First-principles data

With PBEsol, we obtain for a neutral Hf vacancy in TiHf2Si6 in No. 21 (36-atom cell, from the pure elements) a defect formation enthalpy ΔHf of 4.25 eV. Calculations on a neutral Hg antisite on the Te site (site 2 of 3) in CdHg5Te6 in No. 157 (36-atom cell, from the pure elements) with PBEsol (remark: doubtful) yield a defect formation enthalpy ΔHf of 1.54 eV.